Calculated properties

crystal & symmetry & case & method & result & observed \\
\hline
CdHgSeTe (11-20) surface & R3m & 6.7 Å film & LDA & conduction band minimum below the vacuum level 4.57 eV & - \\
Fe2CoNi4 & I4/mmm & Ru substituting for Fe, 10% Ru & r²SCAN & DOS near E$_{F}$ (about ±0.4 eV) 0.957 states/eV per atom; degree of spin polarisation around E$_{F}$ -63.46 %; net spin magnetic moment per cell 47.4 Bohr magnetons; largest local spin magnetic moment μ$_{spin}$ 2.805 Bohr magnetons & - \\
Zr$_{6}$IrSb$_{2}$ (zirconium iridium antimonide) & P31m & neutral Sb antisite on the Zr site (14-fold site), 27-atom cell & MGGAC & DOS near E$_{F}$ (about ±0.4 eV) 0.655 states/eV per atom & - \\
CdI2 & P-3m1 & sheet, 2 layers & HISS+SOC & theoretical VBM–CBM gap 3.36 eV & bulk CdI2 (phase not stated): band gap 3.5 eV \\